Calculated properties

a-InGaO (In:Ga = 2:1), In atom (bonded to 6 O; 3.72 Å from the defect) at an O vacancy (charge +2; the missing O was bonded to 2 In and 1 Ga; nearest metals Ga at 1.9 Å, In at 2.5 Å, In at 2.8 Å, In at 3.2 Å and In at 3.6 Å) by HSE06 on r²SCAN geometries (remark: such values missed their lab check, which had only other elements; a learned potential made the glass; includes a lasting rearrangement of the glass) => ¹¹⁵In quadrupole coupling C_Q (eQV_zz/h) -162 MHz
a-InGaO (In:Ga = 3:1), In atom (bonded to 6 O; 3.50 Å from the defect) at an O vacancy holding two H (charge +2; as one H on metal and a hydroxyl; the missing O was bonded to 2 In and 2 Ga; nearest metals Ga at 1.8 Å, In at 2.4 Å, Ga at 2.4 Å, In at 2.4 Å and Ga at 3.4 Å) by r2SCAN (remark: such values missed their lab check, which had only other elements; a learned potential made the glass) => ¹¹⁵In quadrupole coupling C_Q (eQV_zz/h) 101 MHz, ηQ 0.60